First-principles data

DFT (LDA) run on tungsten diphosphide in Cmc21, Ag substituting for W (AgW), 12.5% Ag finished: DOS near EF (about ±0.4 eV) = 0.280 states/eV per atom
DFT-HSE06 run on Al1 C1 Ta2 in R3m, neutral interstitial H atom (H_{i}), 28-atom cell finished: DOS near EF (about ±0.4 eV) = 0.262 states/eV per atom
DFT-HSE06 run on Co3 Ga2 La1 in P6/mmm finished: DOS near EF (about ±0.4 eV) = 0.414 states/eV per atom, DOS spin polarization near EF = -18.81 %, maximum site-projected spin moment = 1.950 μ_B
HISS+SOC run on Re2WNi12 in I4/m finished: DOS near EF (about ±0.4 eV) = 0.442 states/eV per atom
DFT-HSE06 run on Sr2Pd4Zn3Al in P-4m2 finished: DOS near EF (about ±0.4 eV) = 0.343 states/eV per atom
r2SCAN+D3(BJ)-ATM run on ScHCl in R-3m, neutral Cl interstitial, 24-atom cell finished: DOS near EF (about ±0.4 eV) = 0.319 states/eV per atom
DFT-r2SCAN run on Al4 Ge2 Rh1 Y1 in R-3m, neutral Al-on-Ge antisite defect (AlGe), 32-atom cell finished: DOS near EF (about ±0.4 eV) = 0.272 states/eV per atom
DFT (LDA) run on Co1 Mn1 in Pm-3m finished: DOS near EF (about ±0.4 eV) = 1.031 states/eV per atom, DOS spin polarization near EF = 63.54 %, maximum site-projected spin moment = 2.625 μ_B
TM run on Mo1 Se1 Te3 Ti1 in P3m1, neutral vacant Ti site (VTi) (site 2 of 2), 36-atom cell finished: DOS near EF (about ±0.4 eV) = 0.459 states/eV per atom
DFT-r2SCAN run on Co2 Sc3 Zn3 in P-62m, neutral vacant Zn site (VZn), 24-atom cell finished: DOS near EF (about ±0.4 eV) = 0.715 states/eV per atom
DFT-PBEsol run on Ag6 La5 Sr1 in Cmmm finished: DOS near EF (about ±0.4 eV) = 0.981 states/eV per atom, Voigt–Reuss–Hill shear modulus = 17.52 GPa, Young's modulus (Voigt–Reuss–Hill average) = 47.41 GPa, Poisson's ratio (Hill) = 0.353, longitudinal sound velocity vl (polycrystalline) = 3.225 km/s, polycrystalline transverse sound velocity = 1.538 km/s
DFT-PBEsol run on YPd5Al in P4/mmm, Ni substituting for Pd (12-fold site), 1 in 20 finished: DOS near EF (about ±0.4 eV) = 0.570 states/eV per atom
DFT-HSE06 run on In1 Pd14 Sb1 in P4/mmm, neutral In-on-Pd antisite defect (InPd) (site 2 of 5), 32-atom cell finished: DOS near EF (about ±0.4 eV) = 0.581 states/eV per atom
r2SCAN+SOC run on Y2Pt3AlSi4 in P-4m2, Sc substituting for Y, 1 in 8 finished: DOS near EF (about ±0.4 eV) = 0.266 states/eV per atom
DFT-PBEsol run on Ge2 Mo1 Si4 W2 in I4mm, neutral W-on-Ge antisite defect (WGe) (next to 4 Mo, 5 Si and 1 W), 36-atom cell finished: DOS near EF (about ±0.4 eV) = 0.276 states/eV per atom
HSEsol run on NbMoO5 in P4/nmm finished: DOS near EF (about ±0.4 eV) = 0.243 states/eV per atom
DFT-PBEsol run on Nb2Co3Al in P63/mmc finished: DOS near EF (about ±0.4 eV) = 1.270 states/eV per atom, Voigt–Reuss–Hill shear modulus = 90.00 GPa, Young's modulus (Voigt–Reuss–Hill average) = 238.2 GPa, elastic constant C11 = 401.7 GPa, elastic constant C12 = 127.5 GPa, elastic constant C13 = 147.3 GPa
DFT-PBEsol run on PdSe in P42/m, Zr substituting for Pd (site 2 of 3), 1 in 16 finished: DOS near EF (about ±0.4 eV) = 0.254 states/eV per atom
GFN1-xTB (tight binding) run on Ni1 S6 Ti3 in R-3 finished: DOS near EF (about ±0.4 eV) = 1.998 states/eV per atom
r2SCAN+rVV10 run on Pd9 Ti2 V1 in P4/mmm, neutral vacant Pd site (Va_{Pd}) (site 1 of 4), 48-atom cell finished: DOS near EF (about ±0.4 eV) = 0.438 states/eV per atom, DOS spin polarization near EF = 44.12 %, net μ_spin per cell = 7.05 μ_B, maximum site-projected spin moment = 1.962 μ_B
DFT-HSE06 run on SrCaNi4Sn2 in P-6m2 finished: DOS near EF (about ±0.4 eV) = 0.470 states/eV per atom
DFT-PBEsol run on L21 TiCu2Al, Mn substituting for Ti (MnTi), 1 in 8 finished: DOS near EF (about ±0.4 eV) = 0.425 states/eV per atom, DOS spin polarization near EF = 8.67 %, net μ_spin per cell = 4.459 μ_B, maximum site-projected spin moment = 3.542 μ_B
rSCAN run on IrO2 in P42/mnm, Ru substituting for Ir, 1 in 8 finished: DOS near EF (about ±0.4 eV) = 0.467 states/eV per atom
DFT-HSE06 run on Ba3 Ca2 O12 Sr1 Tc2 in P-4 (remark: doubtful: the run may have ended in a false, metastable or unconverged electronic or spin state) finished: DOS near EF (about ±0.4 eV) = 0.418 states/eV per atom